Calculated properties

Calculations on a C atom (bonded to 3 H and N; one of 6 alike) of intact adsorbed P(NMe2)3 on bare Cu(111) (coverage 1.14 per nm²) with r²SCAN on r²SCAN+rVV10 geometries (remark: the hole is probably overscreened in this small cell) yield a Bader charge on C in the core-hole state, including the charge of the hole of -0.78 e and a core-hole-induced increase in the adsorbate's Bader electron count (overestimates CT) of 0.48.